[DD-RSH-CAM] bromellite (BeO), point defect Se_O: dNN(Se–O) at q = +6 = 1.70 angstrom, Δr(Se) from the lattice site, q = +6 = 1.30 angstrom, dNN(Se–O) at q = +4 = 1.79 angstrom, Δr(Se) from the lattice site, q = +4 = 0.62 angstrom, dNN(Se–O) at q = +2 = 1.87 angstrom, Δr(Se) from the lattice site, q = +2 = 0.28 angstrom